DFT results

SG4 predicts that tetragonal strontium cadmium antimonide (SrCdSb₂) (No. 129) has a formation enthalpy of -0.57 eV per atom.
PET-OMat-S (machine-learned potential) predicts that HfZrNi2Cu2Al2 (P3m1) (1 + 1 superlattice) has a formation enthalpy of -0.50 eV per atom.
r2SCAN+SOC predicts that orthorhombic Ir-Rh-Al-Ga compound Ir₂Rh₄Al₃Ga₃ (No. 47) (1:1 superlattice) (remark: doubtful: it includes the strain energy of another functional's geometry) has a formation enthalpy of -0.87 eV per atom.
HSE06 predicts that A15 Nb₃Si (remark: doubtful: it includes the strain energy of another functional's geometry) has a formation enthalpy of -0.47 eV per atom.